Calculated properties

Task: estimate the r2SCAN-D4//ωB97X-D3(BJ) result for the gas-phase dissociative ionization e⁻ + GeMeBr3 → GeMeBr2 + Br⁺ + 2 e⁻ (remark: not checked against measurements).
Answer: thermochemical threshold energy at 0 K 15.11 eV

Q: What does r2SCAN-D4//ωB97X-D3(BJ) give for the gas-phase dissociative ionization e⁻ + AlCl3(py) → AlCl2(py)⁺ + Cl + 2 e⁻ (py: pyridine) (remark: not checked against measurements)?
A: The thermochemical threshold energy at 0 K is 10.85 eV.

Q: What does PBE0-D3(BJ)//ωB97X-D3(BJ) give for the gas-phase DI process e⁻ + Ni(CO)2(PF3) → 2e⁻ + Ni(CO)(PF3)⁺ + CO (remark: not checked against measurements; the double hybrid and the other functionals disagree)?
A: The thermochemical threshold energy at 0 K is 8.96 eV.

Task: estimate the CCSD(T)//ωB97X-D3(BJ) result for the gas-phase dissociative ionization e⁻ + Ge(OMe)2 → Ge(OMe) + OCH3⁺ (rearranged) + 2 e⁻ (remark: not checked against measurements).
Answer: thermochemical threshold energy at 0 K 11.18 eV

Q: What does r2SCAN-D4//ωB97X-D3(BJ) give for free-electron attachment to gas-phase Cu(NH2) producing the atomic copper anion and neutral NH2 (remark: not checked against measurements)?
A: The thermochemical threshold energy at 0 K is 1.33 eV.

Q: What does ωB97M-V//ωB97X-D3(BJ) give for dissociative electron capture by gaseous CH2Cl to give CHCl + H⁻ (remark: not checked against measurements; a ground state's spin is unsure)?
A: The thermochemical threshold energy at 0 K is 3.53 eV.

Q: What does ωB97M-V//ωB97X-D3(BJ) give for the gas-phase ion-pair formation e⁻ + ZnMe(CH2Ph) → ZnMe⁻ + CH2Ph⁺ + e⁻ (remark: not checked against measurements)?
A: The thermochemical threshold energy at 0 K is 8.99 eV.

Task: estimate the ωB97M-V//ωB97X-D3(BJ) result for the gas-phase dissociative ionization e⁻ + AuMe(PH3) → Au(PH3)⁺ + CH3 + 2 e⁻ (remark: not checked against measurements).
Answer: thermochemical threshold energy at 0 K 9.66 eV

Q: What does CCSD(T)//ωB97X-D3(BJ) give for the electron-induced cleavage of a free FSO3H molecule into neutral SO2F, the OH⁺ fragment ion and 2 outgoing electrons (parent molecule: fluorosulfonic acid) (remark: not checked against measurements)?
A: The thermochemical threshold energy at 0 K is 16.87 eV.

Task: estimate the CCSD(T)//ωB97X-D3(BJ) result for the gas-phase dissociative ionization e⁻ + HfMeF → HfMe + F⁺ + 2 e⁻ (remark: not checked against measurements; the spin-orbit correction may lower a closed shell slightly too much).
Answer: thermochemical threshold energy at 0 K 24.23 eV

Task: estimate the r2SCAN-D4//ωB97X-D3(BJ) result for the gas-phase dissociative electron attachment e⁻ + Pd(CO) → Pd⁻ + CO (remark: not checked against measurements).
Answer: thermochemical threshold energy at 0 K 1.64 eV

Q: What does r2SCAN-D4//ωB97X-D3(BJ) give for the gas-phase dissociative ionization e⁻ + TeMeCl → TeCl⁺ + CH3 + 2 e⁻ (remark: not checked against measurements)?
A: The thermochemical threshold energy at 0 K is 10.82 eV.

Task: estimate the B2GP-PLYP-D3(BJ)//ωB97X-D3(BJ) result for ion-pair production in the gas phase (e + Al(O)H → AlH⁺ + O⁻ + e) (remark: not checked against measurements).
Answer: thermochemical threshold energy at 0 K 12.00 eV

Task: estimate the r2SCAN-D4//ωB97X-D3(BJ) result for the gas-phase dissociative ionization e⁻ + SiF3(NHMe) → SiF2(NHMe) + F⁺ + 2 e⁻ (remark: not checked against measurements).
Answer: thermochemical threshold energy at 0 K 24.35 eV

Q: What does ωB97M-V//ωB97X-D3(BJ) give for the gas-phase dissociative electron attachment e⁻ + AlH2Ph → AlH2 + Ph⁻ (remark: not checked against measurements)?
A: The thermochemical threshold energy at 0 K is 2.93 eV.

Task: estimate the ωB97M-V//ωB97X-D3(BJ) result for the gas-phase dissociative ionization e⁻ + AlMe(NH3) → AlMe⁺ + NH3 + 2 e⁻ (remark: not checked against measurements).
Answer: thermochemical threshold energy at 0 K 8.12 eV